Simulation summary

## I1 La1 N2 Zr1 [Cmcm, #63]
r2SCAN+rVV10 results
calculated density: 5.76 g/cm3
energy above the convex hull of competing phases: 171 meV per atom
energy of cohesion: 5.95 eV per atom

## H2 Mg8 O9 [P-1, #2]
r2SCAN+rVV10 results
calculated density: 3.37 g/cm3
energy above the convex hull of competing phases: 44 meV per atom
energy of cohesion: 5.05 eV per atom

## NiAs-type titanium monoarsenide
PBE results
calculated density: 5.74 g/cm3
energy above the convex hull of competing phases: 14 meV per atom
energy of cohesion: 5.04 eV per atom
DOS at the Fermi level: 0.88 per eV per atom

## As4 Cs4 Ra2 Sn1 [Cc, #9]
r2SCAN+rVV10 results
calculated density: 5.28 g/cm3
energy above the convex hull of competing phases: -15 meV per atom
energy of cohesion: 2.83 eV per atom

## Co1 Cs1 F4 [P4/mmm, #123]
r2SCAN+rVV10 results
calculated density: 4.62 g/cm3
energy above the convex hull of competing phases: -18 meV per atom
energy of cohesion: 4.14 eV per atom

## Au1 O6 Se1 Y1 [C2/m, #12]
r2SCAN+rVV10 results
calculated density: 5.75 g/cm3
energy above the convex hull of competing phases: 62 meV per atom
energy of cohesion: 4.57 eV per atom

## lithium iron dioxide (LiFeO2) [I-42d, #122]
r2SCAN results
calculated density: 3.63 g/cm3
energy above the convex hull of competing phases: 8 meV per atom
energy of cohesion: 4.91 eV per atom
experiment: LiFeO2 (cubic, Fm-3m): density = 4.368 g/cm³ (single crystal)

## TiRuP2 [P21/m]
r2SCAN+rVV10 results
calculated density: 6.02 g/cm3
energy above the convex hull of competing phases: 125 meV per atom
energy of cohesion: 5.57 eV per atom
DOS at the Fermi level: 0.35 per eV per atom

## potassium metatitanate (K2TiO3) [Cmc21, #36]
PBE results
calculated density: 2.44 g/cm3
energy of cohesion: 5.17 eV per atom
experiment: K2TiO3 (Cmcm): density = 3.1 g/cm³

## gadolinium hexaboride (GdB6) [Pm-3m, #221]
PBE results
calculated density: 5.30 g/cm3
energy above the convex hull of competing phases: -24 meV per atom
energy of cohesion: 6.34 eV per atom
DOS at the Fermi level: 0.25 per eV per atom
experiment: density = 5.31 g/cm³ (nominal MB6, borothermal reduction, pycnometry)

## 3R-molybdenum(IV) telluride [R3m, #160]
r2SCAN+rVV10 results
calculated density: 7.53 g/cm3
energy above the convex hull of competing phases: -75 meV per atom
energy of cohesion: 3.97 eV per atom
experiment: MoTe2 (P63/mmc): density = 7.7 g/cm³, cohesive energy = 4.05 eV per atom (heats of formation)

## Lu2CCl2 [R-3m]
r2SCAN+rVV10 results
calculated density: 7.18 g/cm3
energy above the convex hull of competing phases: -51 meV per atom
energy of cohesion: 5.78 eV per atom

## Ca2 Fe1 Li1 N2 [P42/mnm, #136]
r2SCAN results
calculated density: 3.01 g/cm3
energy above the convex hull of competing phases: 1 meV per atom
energy of cohesion: 4.09 eV per atom

## FeMoBr6 [P-31m]
r2SCAN+U results
calculated density: 4.12 g/cm3

## Pt1 Si1 Zr1 [P-62m, #189]
r2SCAN results
calculated density: 10.60 g/cm3
energy of cohesion: 6.52 eV per atom
DOS at the Fermi level: 0.334 per eV per atom

## ZrWB2 [Amm2]
PBE results
calculated density: 10.46 g/cm3
energy above the convex hull of competing phases: 133 meV per atom
energy of cohesion: 7.40 eV per atom
DOS at the Fermi level: 0.20 per eV per atom

## Al1 Ge1 Ti1 [Cmcm, #63]
r2SCAN results
calculated density: 5.20 g/cm3
energy above the convex hull of competing phases: 46 meV per atom
energy of cohesion: 4.50 eV per atom
DOS at the Fermi level: 0.40 per eV per atom

## Fe4 O11 Sr4 [Cmmm, #65]
r2SCAN+U results
calculated density: 5.31 g/cm3
DOS at the Fermi level: 0.099 per eV per atom

## B2 Ba1 H2 O5 [Cm, #8]
PBE results
calculated density: 3.55 g/cm3
energy above the convex hull of competing phases: 43 meV per atom
energy of cohesion: 5.63 eV per atom
experiment: B2 Ba1 H2 O5 (phase not stated): density = 3.3 g/cm³ (298 K)

## cesium trichlorochromate(II) (CsCrCl3) [C2/c, #15]
r2SCAN+U results
calculated density: 3.36 g/cm3
energy above the convex hull of competing phases: -24 meV per atom

## LaB4N5 [P21]
r2SCAN results
calculated density: 3.74 g/cm3
energy above the convex hull of competing phases: 50 meV per atom
energy of cohesion: 6.67 eV per atom

## Ca2Ir2Si [C2/c]
r2SCAN results
calculated density: 8.12 g/cm3
energy above the convex hull of competing phases: -88 meV per atom
DOS at the Fermi level: 0.23 per eV per atom

## Au1 Ca1 In1 [Pnma, #62]
PBE results
calculated density: 7.92 g/cm3
energy above the convex hull of competing phases: -38 meV per atom
energy of cohesion: 3.10 eV per atom
DOS at the Fermi level: 0.46 per eV per atom

## Ba1 Lu2 O4 [Fd-3m, #227]
r2SCAN+rVV10 results
calculated density: 7.89 g/cm3
energy of cohesion: 6.84 eV per atom